Calculated properties

amorphous phase of In-Ga-Zn-O with 1:3:6 cation stoichiometry, Zn atom (neighbours O at 1.90, 1.92, 1.96 and 2.40 Å; nearest metal Ga at 2.96 Å; 4.17 Å from the defect) at an O vacancy holding one H (charge 0; as H on metal; the missing O was bonded to 2 Ga and 1 Zn; nearest metals Ga at 1.8 Å, Zn at 2.0 Å, Ga at 2.4 Å, Zn at 2.5 Å and Zn at 3.1 Å) by r2SCAN (remark: a learned potential made the glass; it may ionize in a larger cell; this form is never the stable one in HSE06) => net s spin on the atom (in its PAW sphere) 0.004 electrons, net p spin on the atom (in its PAW sphere) 0.003 electrons, net d spin on the atom (in its PAW sphere) 0.002 electrons
a-InGaZnO$_4$ at a low density of 5.24 g/cm³, In atom (neighbours O at 2.06, 2.07, 2.21 and 2.45 Å; H at 1.90 Å; nearest metal Zn at 2.80 Å; 1.9 Å from the defect) at an O vacancy holding one H (charge 0; as H on metal; the missing O was bonded to 1 In and 2 Zn; nearest metals Zn at 1.9 Å, In at 2.4 Å, Zn at 2.9 Å, Ga at 3.1 Å and Ga at 3.4 Å) by LAK on r2SCAN geometries (remark: a learned potential made the glass; the structure isn't a minimum in HSE06; this form is never the stable one in HSE06) => net s spin on the atom (in its PAW sphere) 0.012 electrons, net p spin on the atom (in its PAW sphere) 0.014 electrons, net d spin on the atom (in its PAW sphere) 0.002 electrons
amorphous Ga-Zn oxide (Ga:Zn = 1:2), Zn atom (neighbours O at 1.92, 1.97 and 1.98 Å; nearest metal Ga at 2.86 Å; 1.73 Å from the defect) at an O vacancy (charge +1; the missing O was bonded to 2 Ga and 2 Zn; nearest metals Zn at 1.7 Å, Ga at 1.8 Å, Ga at 2.2 Å, Zn at 2.9 Å and Ga at 3.6 Å) by r2SCAN (remark: a learned potential made the glass; this form is never the stable one in HSE06) => net s spin on the atom (in its PAW sphere) 0.025 electrons, net p spin on the atom (in its PAW sphere) 0.033 electrons, net d spin on the atom (in its PAW sphere) 0.018 electrons
a-In-Zn-O (cation ratio In:Zn = 1:1), In atom (neighbours O at 2.08, 2.15, 2.16, 2.20, 2.23 and 2.28 Å; nearest metal In at 3.18 Å; 4.67 Å from the defect) at an O vacancy (charge +1; the missing O was bonded to 1 In and 3 Zn; nearest metals In at 1.8 Å, Zn at 1.9 Å, Zn at 2.2 Å, Zn at 2.6 Å and Zn at 3.3 Å) by LAK on r2SCAN geometries (remark: a learned potential made the glass; it may ionize in a larger cell; this form is never the stable one in HSE06) => net s spin on the atom (in its PAW sphere) 0.003 electrons, net p spin on the atom (in its PAW sphere) 0.003 electrons, net d spin on the atom (in its PAW sphere) 0.001 electrons